crystal & case & theory & remark & axial ⁶³Cu hyperfine coupling b (A∥ = a + 2b) [MHz] \\
\hline
α-quartz silica & Cu–S complex (Cu$_{\mathrm{i}}$–S$_{\mathrm{O}}$), charge 0, spin 1/2, about C1 symmetry, nucleus: Cu with 2 O at 2.15 to 2.22 Å, 1 S at 2.22 Å and 1 Si at 2.26 Å, part of the defect and with the most spin & HSE06 & transition-metal guests' couplings missed their lab check; this charge is never the stable one; the orbital term is left out, and may be large & 70.1 \\